formula	symmetry	case	experiment	method	remark	result
SnBi2Sb2	R-3m	-	-	r2SCAN+rVV10	-	enthalpy of formation 0.04 eV per atom
Sn3GaInMg3Sb8	No. 81	(113) face	-	r2SCAN	may be polar	surface energy 0.56 J/m2
Y4Ba3O9	No. 155	-	-	r2SCAN	-	magnetic moment 0.00 μ_B/atom
WAs2Te2	P3m1	wavelength: 630, thickness: 500, diameter: 5, bias: 0, gap: HSE06, bands: semilocal	-	HSE06, with r2SCAN's spin-orbit correction	-	calculated photodiode band gap 0.98 eV
CuIn	P63/mmc	-	-	r2SCAN+rVV10	-	enthalpy of formation 0.02 eV per atom
Mn3Co3Ge2Te4	No. 187	-	-	r2SCAN	-	enthalpy of formation -0.22 eV per atom
Pb5In4Ca	No. 65	(151) face	-	r2SCAN	-	surface energy 0.34 J/m2
NiCs2Se16	No. 117	-	-	r2SCAN+rVV10	-	average volume per atom 29.1 Å3/atom
ReGa2Ge	P42/mnm	-	-	HSE06	-	calculated band gap 0.67 eV
Ta3YO6	No. 193	-	-	HSE06	-	calculated minimum direct band gap 2.24 eV; calculated band gap including spin-orbit coupling 2.07 eV
TaTlO3F2	No. 9	(510) face	-	r2SCAN	perhaps lowered by a distortion	surface energy 0.79 J/m2
Fe4Mn7V5	No. 215	-	-	r2SCAN	-	incompressibility 76 GPa
La2Ca2Li12Te3	No. 129	-	-	r2SCAN	-	average volume per atom 26.2 Å3/atom
GaAu2Mg	No. 194	-	-	r2SCAN	-	shear modulus μ 41 GPa; E 108 GPa
ordered Mg0.5Zn0.5Br2	No. 10	-	-	r2SCAN	-	enthalpy of formation -1.34 eV per atom
Zn3MgSi3As6Se	No. 146	-	-	r2SCANh	-	calculated minimum direct band gap 2.36 eV; calculated density 4.48 g/cm3
Al2MgSiN4	No. 62	-	-	r2SCAN+rVV10	-	calculated density 3.20 g/cm3; E_compound − E_competing phases 20 meV per atom; E_coh per atom 5.70 eV per atom
wurtzite BN	-	-	BN (hexagonal (α-BN), P63/mmc): band gap 6.0 eV (approximate)	TASK	-	calculated band gap 6.31 eV
Cs4AgNi2AuO8	Cm	element: Ni	-	PBEsol+U+V	-	mean Hubbard parameter U from linear-response calculations 8.99 eV; mean linear-response V (metal–ligand) 1.28 eV; fraction of d character at the top of the valence band in PBEsol+U+V 11 %
Bi2Mg2Ca	No. 164	-	-	r2SCAN	-	shear modulus μ 26 GPa; E 64 GPa
LaNb3S6	P-62m	temperature: 300	-	Boltzmann equation in PET-MAD, on a structure that the potential relaxed and DFT didn't	-	Tr(κ_L)/3 at 300 K (BTE, ML interatomic potential) 10.40 W/(m·K); lattice thermal conductivity (LTC) along the highest-LTC direction, MLFF-based BTE, 300 K 12.62 W/(m·K); smallest eigenvalue of κ_lat (ML potential, phonon BTE, T = 300 K) 5.97 W/(m·K); κ_ph anisotropy ratio (max/min, 300 K, MLFF + BTE) 2.12; MLIP-BTE average κ_lat at 300 K with no isotope scattering 10.48 W/(m·K); mode-averaged relative phonon linewidth ⟨Γ/ω⟩ (MLFF + BTE, 300 K) 0.55 %
rhombohedral perovskite AlLaO3	-	temperature: 600	-	r2SCAN	-	highest principal lattice thermal conductivity (LTC) at 600 K from an r2SCAN phonon BTE calculation 6.04 W/(m·K); isotopically pure average lattice thermal conductivity at 600 K (r2SCAN, BTE) 5.51 W/(m·K); four-phonon contribution to the total scattering rate of heat-carrying phonons at 600 K (BTE, r2SCAN) 16.0 %; Λ_50 at 600 K (phonon BTE, r2SCAN) 1.7 nm; κ_lat along the a axis at 600 K from the phonon Boltzmann equation in r2SCAN 5.24 W/(m·K); lattice thermal conductivity along the b axis at 600 K (BTE, r2SCAN) 5.24 W/(m·K)
WO3	No. 161	-	WO3 (phase not stated): band gap 2.8 eV (indirect, approximate)	r2SCAN	-	calculated band gap 2.63 eV
Al3Ni2Mn	No. 164	-	-	r2SCAN	-	largest atomic magnetic moment 3.36 μB; μ_0M 0.00 T; absolute DOS spin polarization at E_F 0.00 %; ferromagnetic stabilization energy relative to the lowest competing magnetic order -29 meV per magnetic atom
Lu2O3	No. 167	temperature: 300, mass of: Lu, mass: 45.0	-	Boltzmann equation in r2SCAN, with Lu's mass set to 45	-	average lattice thermal conductivity at 300 K (BTE, r2SCAN) with the atomic mass of one element changed 16.98 W/(m·K); largest principal value of the r2SCAN BTE lattice thermal conductivity tensor at 300 K with the mass of one element artificially altered 17.47 W/(m·K); lowest directional κ_L at 300 K (r2SCAN, phonon BTE, mass of one element altered) 15.99 W/(m·K); κ_L,max/κ_L,min at 300 K (r²SCAN, BTE, mass of one element modified) 1.09; isotopically pure average lattice thermal conductivity at 300 K (r2SCAN, BTE, one element's mass changed) 16.99 W/(m·K); mean fractional linewidth ⟨Γ/ω⟩ at T = 300 K from the phonon BTE (r2SCAN, one element assigned a different mass) 1.20 %
MoNb2O8	No. 35	-	-	HSE06	-	calculated minimum direct band gap 3.05 eV
LaHfN2	R-3m	-	-	r2SCAN	-	calculated density 10.02 g/cm3; E_compound − E_competing phases -10 meV per atom; E_coh per atom 6.74 eV per atom; total DOS at the Fermi energy 0.27 per eV per atom
RuTiO4	No. 65	(100) face	-	r2SCAN	-	work function Φ 5.73 eV
YAgTe2	P3m1	-	-	HSE06	-	average volume per atom 32.0 Å3/atom
MoWHf4Te4	No. 65	-	-	r2SCAN+rVV10	-	calculated density 10.76 g/cm3; E_compound − E_competing phases 91 meV per atom; E_coh per atom 5.69 eV per atom; total DOS at the Fermi energy 0.42 per eV per atom
Be5CN2	I-4m2	-	-	HSE06	-	average volume per atom 6.8 Å3/atom
TlScS2	P63/mmc	wavelength: 248	-	HSE06	-	real part of the complex refractive index at 248 nm from HSE06 bands 2.75; birefringence at 248 nm from the HSE06 band structure 0.177